According to r²SCAN ΔSCF on r²SCAN+rVV10 geometries, a C atom (in C5H13AlO; bonded to H, O and 2 C) of reacted AlMe2(OiPr) (turned into C5H14AlO2 (with OH from the slab, on Si)) on OH/H-terminated Si<sub>0.5</sub>Ge<sub>0.5</sub>(100) (OH on Si and H on Ge of each dimer, alternating sides along the row) (surface coverage 0.82 nm⁻²) (remark: its lab check passed, but had no case like this; one random arrangement of the alloy; other products may be lower; less sure, as electrons probably drifted into a level that the hole pulls down) has a BE(C 1s) relative to E<sub>vac</sub> of the surface prior to adsorption (single-line experimental calibration) of 291.03 eV.
At the r²SCAN ΔSCF on r²SCAN+rVV10 geometries level, a C atom (in C12H29N3Ta; bonded to N and 3 C) of the adsorbed product of the step N-H* + Ta(NtBu)(NEt2)3 → N-Ta(NtBu)(NEt2)2* + HNEt2 on β-Si3N4(0001) with 6.0 NH2 and 6.0 NH per nm² (coverage 0.67 per nm²) (remark: its lab check passed, but had no case like this; the product may have lower forms) shows a BE(C 1s) relative to E<sub>vac</sub> of the surface prior to adsorption (single-line experimental calibration) of 290.12 eV.
At the RPBE ΔSCF on r²SCAN+rVV10 geometries level, a C atom (bonded to 2 H, O and C; one of 4 alike) of intact adsorbed Si(OEt)4 on clean (110) surface of tungsten (surface coverage 0.88 nm⁻²) (remark: its lab check passed, but had no case like this; partly dissociated, with a bond stretched by over 18%; at best metastable, as a reacted form is lower) shows a C 1s core-level binding energy (CLBE, Fermi-level reference, aligned to one measured peak) of 286.50 eV.
According to PBEsol ΔSCF on r²SCAN+rVV10 geometries, a C atom (bonded to 2 H and C, and to O of the surface) of intact adsorbed C2H4 on clean monoclinic HfO<sub>2</sub>(001) surface (surface coverage 0.95 nm⁻²) (remark: its lab check passed, but had no case like this; the surface is metastable, as it has a lower form; a bond of the surface opens) has a BE(C 1s) relative to E<sub>vac</sub> of the surface prior to adsorption (single-line experimental calibration) of 291.40 eV.
At the PBEsol ΔSCF on r²SCAN+rVV10 geometries level, a C atom (in C4H12HfN2; bonded to 3 H and N; one of 4 alike) of the adsorbed product of the step O-H* + O-Hf(NMe2)3* → (O)2Hf(NMe2)2* + HNMe2 (earlier: Hf(NMe2)4 binds at O-H and loses NMe2 as HNMe2) on amorphous Ta2O5 with 4.7 OH per nm² (coverage 0.79 per nm²) (remark: its lab check passed, but had no case like this; one small patch, and a learned potential made the glass; the surface is metastable, as it has a lower form; the product may have lower forms) shows a BE(C 1s) relative to E<sub>vac</sub> of the surface prior to adsorption (single-line experimental calibration) of 290.48 eV.
At the r²SCAN ΔSCF on r²SCAN+rVV10 geometries level, a C atom (in C16H41HfN4; bonded to 2 H, N and C; C-N 1.46 Å, C-C 1.53 Å; one of 7 alike) of reacted Hf(NEt2)4 (turned into C16H41HfN4 (with H from the slab, on O)) on OH-terminated amorphous Al<sub>2</sub>O<sub>3</sub> (7.2 OH nm⁻²) (surface coverage 0.45 nm⁻²) (remark: its lab check passed, but had no case like this; one small patch, and a learned potential made the glass; the surface is metastable, as it has a lower form; other products may be lower) shows a BE(C 1s) relative to E<sub>vac</sub> of the surface prior to adsorption (single-line experimental calibration) of 290.35 eV.
According to r²SCAN ΔSCF on r²SCAN+rVV10 geometries, a C atom (in C3H9Si; bonded to 3 H and Si; one of 3 alike) of reacted SiMe3Cl (split into C3H9FSi (with F from the slab, with no bond to the surface) and Cl (on Ga)) on GaN(10-10), with one F on each top Ga and one H on each top N (coverage 1.01 per nm²) (remark: its lab check passed, but had no case like this; other products may be lower) has a BE(C 1s) relative to E<sub>vac</sub> of the surface prior to adsorption (single-line experimental calibration) of 289.89 eV.
According to r²SCAN ΔSCF on r²SCAN+rVV10 geometries, a C atom (in C8H17FeN2; bonded to 3 H and C; C-C 1.50 Å) of the adsorbed product of the step O-H* + Fe(iPr-amd)2 → O-Fe(iPr-amd)* + HiPr-amd (iPr-amd = N,N'-diisopropylacetamidinato) on (101)-oriented α-cristobalite SiO<sub>2</sub> with a single-silanol surface concentration of 4.9 × 10¹⁴ cm⁻² (surface coverage 0.61 nm⁻²) (remark: its lab check passed, but had no case like this; the product may have lower forms; less sure, as electrons probably drifted into a level that the hole pulls down) has a BE(C 1s) relative to E<sub>vac</sub> of the surface prior to adsorption (single-line experimental calibration) of 290.75 eV.
At the HSE06 ΔSCF on r²SCAN+rVV10 geometries level, a C atom (in C6H14N; bonded to H, N and 2 C; one of 2 alike) of the adsorbed product of the step SiH3(NiPr2) → SiH3* + NiPr2* on bare AlN(10-10) surface (surface coverage 1.08 nm⁻²) (remark: its lab check passed, but had no case like this; the product may have lower forms) shows a BE(C 1s) relative to E<sub>vac</sub> of the surface prior to adsorption (single-line experimental calibration) of 290.65 eV.
According to PBEsol ΔSCF on r²SCAN+rVV10 geometries, a C atom (bonded to 3 H and C, and to Ru of the surface) of intact adsorbed W(NtBu)2(NMe2)2 on bare Ru(0001) (coverage 0.63 per nm²) (remark: its lab check passed, but had no case like this; partly dissociated, with a bond stretched by over 18%; at best metastable, as a reacted form is lower) has a C 1s core-level binding energy (CLBE, Fermi-level reference, aligned to one measured peak) of 284.32 eV.
According to PBEsol ΔSCF on r²SCAN+rVV10 geometries, a C atom (bonded to 3 C and Hf; one of 2 alike) of intact adsorbed Hf(MeCp)2Me(OMe) on clean (110) surface of molybdenum (surface coverage 0.65 nm⁻²) (remark: its lab check passed, but had no case like this; partly dissociated, with a bond stretched by over 18%; at best metastable, as a reacted form is lower) has a C 1s core-level binding energy (CLBE, Fermi-level reference, aligned to one measured peak) of 285.10 eV.
According to HSE06 ΔSCF on r²SCAN+rVV10 geometries, a C atom (in C12H29N3Ta; bonded to N and 3 C) of the adsorbed product of the step O-H* + Ta(NtBu)(NEt2)3 → O-Ta(NtBu)(NEt2)2* + HNEt2 on hydroxyl-terminated hexagonal La<sub>2</sub>O<sub>3</sub>(0001) with a surface OH density of 10.0 nm⁻² (surface coverage 0.83 nm⁻²) (remark: its lab check passed, but had no case like this; one of several forms of this termination; the surface is metastable, as it has a lower form; the product may have lower forms; a little less sure, as it converged slowly) has a BE(C 1s) relative to E<sub>vac</sub> of the surface prior to adsorption (single-line experimental calibration) of 289.48 eV.
At the r²SCAN ΔSCF on r²SCAN+rVV10 geometries level, a C atom (in CH3Al; bonded to 3 H and Al) of the adsorbed product of the step AlMe2* → AlMe* + Me* (earlier: AlMe3 monomer dissociates at its bond to Me) on clean (111) surface of copper (surface coverage 1.14 nm⁻²) (remark: its lab check passed, but had no case like this; the product may have lower forms; the hole is probably overscreened in this small cell) shows a C 1s core-level binding energy (CLBE, Fermi-level reference, aligned to one measured peak) of 283.84 eV.
According to HSE06 ΔSCF on r²SCAN+rVV10 geometries, a surface C atom (bonded to H and 3 Si; level with the adsorbate-free surface's top heavy atom) beside reacted H2O (split into OH (on Si) and H (on C)) on bare 4H-SiC(11-20) (coverage 0.93 per nm²) (remark: other products may be lower) has a BE(C 1s) relative to E<sub>vac</sub> of the surface prior to adsorption (single-line experimental calibration) of 288.85 eV and a C 1s core-level shift with respect to the substrate line of 0.96 eV.
At the PBEsol ΔSCF on r²SCAN+rVV10 geometries level, a C atom (in C7H10NZr; bonded to H, 2 C and Zr; one of 5 alike) of the adsorbed product of the step O-Zr(C5H5)(NMe2)2* → O-Zr(C5H5)(NMeCH2)* + HNMe2 (earlier: ZrCp(NMe2)3 binds at O-H and loses NMe2 as HNMe2) on hydroxylated monoclinic ZrO2(-111), with 4.5 bridging OH per nm² (coverage 0.75 per nm²) (remark: its lab check passed, but had no case like this; the product may have lower forms) shows a BE(C 1s) relative to E<sub>vac</sub> of the surface prior to adsorption (single-line experimental calibration) of 289.33 eV.
According to HSE06 ΔSCF on r²SCAN+rVV10 geometries, a C atom (in CO; bonded to O, and to N and Si of the surface) of reacted CO (turned into CH2NO (with NH2 from the slab, on Si)) on a-Si<sub>2</sub>N<sub>2</sub>O whose surface holds 1.7 NH<sub>2</sub>, 3.4 OH and 3.4 NH per nm² (surface coverage 0.85 nm⁻²) (remark: its lab check passed, but had no case like this; one small patch, and a learned potential made the glass; the surface is metastable, as it has a lower form; other products may be lower; less sure, as electrons probably drifted into a level that the hole pulls down) has a BE(C 1s) relative to E<sub>vac</sub> of the surface prior to adsorption (single-line experimental calibration) of 292.54 eV.